First-principles data

Calculations on the reaction B-O + HBr → B-Br + H-O of one molecule with one B-O bond in B- and P-doped silica glass with B:P:Si = 3:2:14 (simulated as Si$_{28}$B$_{6}$P$_{4}$O$_{75}$) (at one 1.37 Å bond picked for a low transition state, with the attacked B bonded to 3 O, and the leaving O to 1 B and 1 Si at an angle of 118° to the bond, at the transition state) with r2SCAN+rVV10 (remark: the glass is a bond-switching model; the attacked bond doesn't fully break) yield an attacked-B Bader charge of 2.33 e, a partial charge (Bader) on the leaving O of -1.54 e, a Bader charge of the bromine from the molecule of -0.61 e and a Bader charge on the transferred H atom of 0.62 e. Calculations on the reaction B-O + H2 → B-H + H-O of one molecule with one B-O bond in borosilicate glass with four B to 15 Si (modelled as Si30B8O72) (at one 1.37 Å bond picked for a low transition state, with the attacked B bonded to 3 O, and the leaving O to 1 B and 1 Si at an angle of 125° to the bond, in the product) with r2SCAN+rVV10 (remark: the glass is a bond-switching model; the attacked bond doesn't fully break) yield an attacked-B Bader charge of 2.28 e, a partial charge (Bader) on the leaving O of -1.46 e, a Bader effective charge of the attacking H atom from the molecule of -0.64 e and a Bader charge on the transferred H atom of 0.66 e. With r2SCAN+rVV10, we obtain for the reaction B-N + HCl → B-Cl + H-N of one molecule with one B-N bond in sp²-hybridized amorphous BN (at one 1.45 Å bond picked for a low transition state, with the attacked B bonded to 3 N, and the leaving N to 3 B at angles of 112° and 115° to the bond, in the product) (remark: the glass is a bond-switching model; the molecule falls apart with next to no barrier; the attacked bond doesn't fully break) an attacked-B Bader charge of 2.20 e, a partial charge (Bader) on the leaving N of -1.94 e, a Bader charge of the chlorine from the molecule of -0.73 e and a Bader charge on the transferred H atom of 0.44 e.